DFT results

An O atom (bonded to 1 In, 1 Ga and 2 Zn; 3.17 Å from the defect) at interstitial H (charge -1; as a hydroxyl; nearest metals Ga at 2.4 Å, Zn at 2.5 Å, Zn at 2.9 Å, Zn at 2.9 Å and Ga at 3.1 Å) in InGaZnO4 quenched into the amorphous state at 3 K ps⁻¹ was studied in r²SCAN (remark: not checked against measurements; a learned potential made the glass; metals trap two of the electrons, and in HSE06 such forms are almost never as stable as charge +1; without the cell's charged background, about 0.2 eV higher per unit of positive charge; with the core hole its sign may differ), where its initial-state oxygen 1s core-electron binding energy minus its mean value in the film without defects equals -0.15 eV and its initial-state contribution to the O 1s binding energy shift, referenced to the same atom with no defect present equals -0.42 eV.